C<sub>2</sub>H<sub>5</sub>Cl⁺ → CH<sub>3</sub>CHCl⁺ + H (gas phase), parent molecule: chloroethane
functional: ωB97M-V//ωB97X-D3(BJ)
remark: not checked against measurements
dissociation energy at 0 K: 1.04 eV

amorphous ternary oxide containing indium and gallium in a mole ratio of 1 to 1, O atom (bonded to 1 In and 2 Ga; 2.99 Å from the defect) at an O vacancy holding one H (charge -1; as H on metal; the missing O was bonded to 1 In and 2 Ga; nearest metals Ga at 1.9 Å, Ga at 2.1 Å, In at 2.2 Å, In at 3.5 Å and Ga at 3.7 Å)
functional: HSE06 on r²SCAN geometries
remark: such values missed their lab check; a learned potential made the glass; metals trap two of the electrons, and in HSE06 such forms are almost never as stable as charge +1
quadrupole coupling C_Q of ¹⁷O: 5.17 MHz

amorphous Ta<sub>2</sub>O<sub>5</sub> with 4.7 OH per 100 Å² of surface, reaction O-[C4H12NSi]* + MoCl5 → O-MoCl4* + [C4H12NSi]Cl at a full inhibitor layer of bis(dimethylamino)dimethylsilane (bound by SiMe2(NMe2)2 + H* → SiC4H12N* + C2H7N; 3.1 per nm²), less one molecule per cell,, at a gas pressure of 10 Pa, in a 1.27 nm² simulation cell
functional: transition-state theory on optB88-vdW//r²SCAN+rVV10
remark: not checked against measurements; an unconfirmed saddle; one patch of a glass that a learned potential made; other bonds change too; the adsorbed precursor is ionized, so this holds only at about one per cell; the slab has a lower form; with estimated vibrations
log10 of the net rate per site in s⁻¹, ignoring competing reactions (250 °C): -7.0
log10 of the net rate per site in s⁻¹, ignoring competing reactions (400 °C): -5.7
log10 of the net rate per site in s⁻¹, ignoring competing reactions (550 °C): -4.9

the reaction SiClF* → SiCl* + F* on Si-terminated TaSi2(10-12)
functional: rev-vdW-DF2
remark: the surface itself rearranges
F-Si distance in the transition state (breaking bond): 2.20 Å
magnitude of the transition state's imaginary frequency (rigid slab): 148 cm-1
net Bader charge on the adsorbate in the transition state: -0.75 e
zero-point correction to the forward barrier: -0.03 eV

the gas-phase addition VOCl3 + SiH4 → VH(SiH3O)Cl3
functional: CCSD(T)//ωB97X-D3(BJ)
remark: not checked against measurements
reaction enthalpy at 298 K: 18.1 kJ/mol

Al(CH<sub>3</sub>)<sub>2</sub>Br* → Al(CH<sub>3</sub>)Br* + CH<sub>3</sub>* on Al/Sc-terminated Al<sub>3</sub>Sc(111)
functional: rev-vdW-DF2
remark: this method missed its lab check
activation barrier from the adsorbed reactant: 0.44 eV
energy of the transition state relative to the gas-phase reactant: -1.03 eV

reaction N2* → 2 N* on Mo/N-terminated β-Mo2N(001)
functional: harmonic transition-state theory on r²SCAN+rVV10//rev-vdW-DF2
remark: the same calculation in rev-vdW-DF2 missed its lab check on barriers; the barrier may be too low, as DFT didn't follow the whole path
log10 of the forward rate constant in s⁻¹ (200 °C): -2.0
log10 of the forward rate constant in s⁻¹ (300 °C): 0.7
log10 of the forward rate constant in s⁻¹ (400 °C): 2.6
log10 of the backward rate constant in s⁻¹ (300 °C, per site at unit coverages): -10.1
log10 of the reaction probability per collision from the gas (300 °C): -3.1

a-SiO<sub>2</sub> functionalized with OH at 4.1 groups/nm², Si atom (in a molecule with no bond to the surface; bonded to 2 H and 2 N) of intact adsorbed SiH2(NHtBu)2, θ = 0.69 nm⁻²
functional: HSE06 ΔSCF on r²SCAN+rVV10 geometries
remark: its lab check passed, but had no case like this; one small patch, and a learned potential made the glass; the surface is metastable, as it has a lower form
core-level Si 2p3/2 binding energy (from the vacuum level of the adsorbate-free surface, calibrated to one measured line): 106.45 eV
core-level Si 2p3/2 binding-energy shift (relative to the substrate's own line): -2.46 eV

fluorinated α-Al2O3(0001), with 10.2 F per nm², reaction AlCl* + F* + HCl(g) → AlCl2* + HF(g) at a top Al atom (originally bonded to 3 F and 3 O), in a rebuilt form of the surface, 1.37 nm² cell
functional: rev-vdW-DF2//r²SCAN+rVV10
remark: not checked against measurements; a state may be metastable; the starting site has a lower form; the surface has many rebuilt forms, and lower ones may exist
reaction energy of the ligand's uptake: 0.41 eV

amorphous Si<sub>3</sub>N<sub>4</sub> slab terminated by NH<sub>2</sub> (4.3 nm⁻²) and NH (4.3 nm⁻²), Hf atom (bonded to 4 F, and to 2 N of the surface) of intact adsorbed HfF4, θ = 0.86 nm⁻²
functional: PBEsol ΔSCF on r²SCAN+rVV10 geometries
remark: its lab check passed, but had no case like this; one small patch, and a learned potential made the glass; the surface is metastable, as it has a lower form; its calibration, in a metal, may not carry over; less sure for a transition metal in a compound
core-level Hf 4f7/2 binding energy (from the vacuum level of the adsorbate-free surface, calibrated to one measured line): 20.79 eV

a rearranged form of fluorinated monoclinic HfO2(-111), with F, after replacing 1.5 O per nm² by 2 F each, 1.31 nm² cell
functional: HSE06//r²SCAN+rVV10
remark: a rebuilt layer, which a real surface needn't reach
highest occupied level of the slab's upper half (relative to vacuum): -11.10 eV
lowest unoccupied level of the slab's upper half (relative to vacuum): -4.30 eV

process MnCl(CO)(g) + e⁻ → Mn(CO)(g) + Cl⁺(g) + 2e⁻
functional: PBE0-D3(BJ)//ωB97X-D3(BJ)
remark: not checked against measurements; a ligand is only loosely held, with no true bond
thermochemical threshold energy at 0 K: 17.45 eV

Ir(111) with adsorbed WOCl<sub>4</sub> and no other surface species or termination layer, coverage 0.98 per nm², reacted: split into WOCl3 (on Ir) and Cl (on Ir), 1 W-Cl bond opened
functional: vdW-DF2
remark: the same calculation in r2SCAN+rVV10 missed its lab check; other products may be lower
reactive adsorption energy from the gas (negative if exothermic): -1.57 eV

reaction SiBr* + H* → HBr* + Si* on Mo(321)
functional: harmonic transition-state theory on RPBE//rev-vdW-DF2
remark: probably too high; only an estimate, as no saddle converged
log10 of the forward rate constant in s⁻¹ (200 °C, per site at unit coverages): -5.3
log10 of the forward rate constant in s⁻¹ (300 °C, per site at unit coverages): -1.8
log10 of the forward rate constant in s⁻¹ (400 °C, per site at unit coverages): 0.7
log10 of the backward rate constant in s⁻¹ (300 °C, per site at unit coverages): 5.2

zinc-blende Si<sub>0.5</sub>Ge<sub>0.5</sub>, sulfur substituting for silicon, ordered alloy, total magnetic moment 1 μB for q = +1 and 0 μB for q = 0
functional: HSE
mass-weighted displacement ΔQ between the charge states (+1/0): 0.54 amu^½ Å
largest displacement of an atom between the charge states (+1/0): 0.01 Å

CH<sub>2</sub>* → CH* + H* on Ru(10-15)
functional: rev-vdW-DF2
C-H distance in the transition state (breaking bond): 1.52 Å
magnitude of the transition state's imaginary frequency (rigid slab): 758 cm-1
net Bader charge on the adsorbate in the transition state: -0.52 e
zero-point correction to the forward barrier: -0.08 eV

C in Fd-3m, Sb on C's site, neutral, 1 unpaired electron
functional: HSE06 (partly with r²SCAN force constants) + T-matrix
remark: not checked against measurements; leaves out scattering by the defect's spin or reorientation; rough, as its electronic state depends on the k-points; the force constants are rough
resonant phonon-scattering frequency: 5.4 THz

IGZO in P2/m, gold substituting for gallium, Ga and Zn ordered in rows, charge 0, atom: O with 1 Ga at 2.03 Å, 2 Zn at 2.03 to 2.04 Å and 1 Au at 2.04 Å, 2.0 Å from the defect
functional: r²SCAN ΔSCF
remark: such values missed their lab check
core-level O 1s binding-energy shift (relative to the same site in the perfect crystal): 0.55 eV
core-level O 1s binding-energy shift (relative to the mean over O's sites in the perfect crystal): 0.62 eV
initial-state part of the O 1s shift (relative to the same site in the perfect crystal): 1.08 eV
final-state (screening) part of the O 1s shift (relative to the same site in the perfect crystal): -0.53 eV

Si2N• dangling-bond center near the nitrided SiO<sub>2</sub>/Si(110) interface, Si side of interface 2, d = 0.2 Å
functional: HSE
remark: one site in one model; the defect moves or rebonds away from this site
net spin moment (charge state 0): 1 μB
length of the N atom's shortest bond, to Si (charge state 0): 1.722 Å
intrinsic atomic orbital (IAO) charge of the N atom (charge state 0): -1.07 e
largest Hirshfeld spin of one atom, on Si (charge state 0): 0.50 μB

Cd_Sn point defect in suspended monolayer 1T-SnS<sub>2</sub>
functional: r²SCAN+rVV10 with spin–orbit coupling
remark: the same atoms are lower as another defect; such values missed their lab check
transition level above valence band (+2/+1): -0.62 eV
transition level below conduction band (+2/+1): 2.57 eV
transition level relative to the vacuum level (+2/+1): -7.73 eV

gas-phase reaction Sn(tBu)Cl3 → SnHCl3 + Me2C=CH2
functional: r²SCAN-D4//PBE0-D3(BJ)
remark: not checked against measurements
reaction enthalpy at 298 K: 121.0 kJ/mol

elementary step *PtCl2(CO)2 + *H → *PtCl(CO)2 + *HCl on the Si-terminated (011) surface of PtSi (b < a < c setting)
functional: optB88-vdW//rev-vdW-DF2
remark: this method puts whole depositions too far uphill; a pose with a barely broken bond is lower; a bond is so stretched that an adsorbate may be little more than its pieces
reaction energy (each species adsorbed separately): 0.68 eV

gaseous TaF5(NHMe2), name: (dimethylamine)pentafluorotantalum
functional: ωB97X-D3(BJ)
shortest Ta-F distance (center to ligand): 1.864 Å
longest Ta-F distance (center to ligand): 1.896 Å
Ta-N distance: 2.312 Å
smallest F-Ta-F angle: 88 degrees
largest F-Ta-F angle: 164 degrees
smallest F-Ta-N angle: 79 degrees

La–Gd co-doped polar o-phase HfO<sub>2</sub> (Pca2_1) with La on 6.25% and Gd on 6.25% of cation sites, compensated by vacancies on 3.12% of O sites, zero stress, one Hf<sub>28</sub>La<sub>2</sub>Gd<sub>2</sub>O<sub>62</sub> special quasirandom structure (SQS)
functional: HSE
remark: the polar phase is strongly distorted
mean static permittivity (at fixed strain): 23.1
static permittivity along the long axis a (at fixed strain): 19.6
static permittivity along b (at fixed strain): 23.6
static permittivity along the polar axis c (at fixed strain): 26.0

gaseous OsOF⁺, singlet, cation of: fluorooxoosmium
functional: ωB97X-D3(BJ)
remark: a ground state's spin is unsure
Os-O distance: 1.613 Å
Os-F distance: 1.804 Å
F-Os-O angle: 158 degrees

one Si atom occupying the Co lattice site 3.0 Å below the Co/Si-terminated (100) face of CoSi
functional: rev-vdW-DF2
remark: this method missed its lab check on pure metals; the clean slab may be magnetic; metastable, as a structure with a displaced host atom lies lower
substitution energy (Si taken from solid Si, Co returned to ferromagnetic solid Co): 2.08 eV

8-formula-unit SrTiO<sub>3</sub> perovskite supercell with 6 La substituted for Sr and 6 Al for Ti, one quasi-random cell, stress-free, space group Ama2
functional: r²SCAN+rVV10
remark: not checked against measurements
effective coordination number of La: 11.1
largest displacement of La from its ideal site: 0.11 Å
mean bond length of Al: 1.908 Å
shortest bond of Al: 1.894 Å
effective coordination number of Al: 6
largest displacement of Al from its ideal site: 0.02 Å

Ti_2 cluster on Si(100)-(2×1) with H on both dimer atoms, one apiece, energetically lowest form found, including reactive binding to the surface
functional: r²SCAN+rVV10
remark: this method missed its lab check; an atom lies within the surface; includes the cost of raising sunken adatoms to the surface; it reacts with the surface, and a lower structure may well be missing
binding energy per atom against isolated adatoms (positive if bound): 0.62 eV

gas-phase DEA reaction C<sub>2</sub>H<sub>5</sub>I + e⁻ → CH<sub>2</sub>ICH<sub>2</sub> + H⁻, parent molecule: iodoethane
functional: PBE0-D3(BJ)//ωB97X-D3(BJ)
remark: not checked against measurements
thermochemical threshold energy at 0 K: 3.33 eV

AlMe2Cl adsorbed on GaN(0001), with NH2 on three in four of the top Ga atoms and NH3 on the rest, intact molecule, surface coverage 0.95 nm^-2
functional: ωB97M-V//r²SCAN+rVV10
remark: not checked against measurements; the slab has an unscreened polarization field
adsorption energy (against half a free [AlMe2Cl]2 molecule): -0.69 eV

monoclinic (P21/c) HfO2 with Cd on 3.12% of the cation sites and compensating vacancies on 1.56% of the O sites, stress-free, one quasi-random Hf31CdO63 cell
functional: GGA-PBEsol
remark: not checked against measurements
mean optical permittivity: 4.92

gold in Fm-3m, cleavage fracture on a (111) plane decorated with In_Au substitutional defects, In at the cleaved surface after relaxation, In areal density 3.39 nm⁻², i.e. 1 per 4 in-plane primitive cells, uncharged cell, interlayer spacing 2.38 Å at the cut
functional: r²SCAN
work function (of the face with In): 4.83 eV